| compound | symmetry | functional | bulk modulus [GPa] | expt. |
|---|---|---|---|---|
| NbV2Si | P42/mmc | r2SCAN | 198 | - |
| PbRa | Cmcm, no. 63 | r2SCAN | 25 | - |
| CaRh2Si2 | I4/mmm | PBEsol | 135 | - |
| KMgBi | P4/nmm | r2SCAN+rVV10 | 24 | - |
| BC3NSi3 | R3m, no. 160 | PBEsol | 186 | - |
| Co7Mn | Im-3m, no. 229 | r2SCAN | 192 | - |
| F6MgSi | R-3, no. 148 | r2SCAN | 33 | - |
| N16ScTi13 | P4/mmm, no. 123 | r2SCAN | 265 | - |
| B6BaF2O24Si3Y6 | P3m1, no. 156 | r2SCAN | 149 | - |
| Cs2Ni6P6Th | I4/mmm, no. 139 | r2SCAN | 63 | - |
| Ge3Mn3Mo2 | P6_3/mcm, no. 193 | r2SCAN | 145 | - |
| BaNb2O6 | Pbcn, no. 60 | r2SCAN | 82 | - |
| CsRb4SnP3 | P21/c | r2SCAN+rVV10 | 20 | - |
| Ba2CdO6Ta | Fm-3m, no. 225 | r2SCAN+D3 | 130 | - |
| KNbTe2 | P21/m | r2SCAN+rVV10 | 45 | - |
| β-HfMo2O8 | C2/c | r2SCAN | 107 | - |
| 2H-AlP | - | r2SCAN | 90 | AlP (F-43m): bulk modulus = 95 GPa |
| TiW | Fd-3m | PBEsol | 209 | - |
| PSb3Sn2Zn2 | C2, no. 5 | r2SCAN+rVV10 | 55 | - |
| CaMgSe2 | R-3m, no. 166 | r2SCAN+rVV10 | 60 | - |
| F3OP | P-3m1, no. 164 | r2SCAN+rVV10 | 13 | - |
| BeTaTe | Cmcm, no. 63 | r2SCAN | 44 | - |
| Au7Pd5 | Imm2, no. 44 | r2SCAN | 167 | - |
| Cu3Au-type Pd3Sn | - | r2SCAN | 167 | - |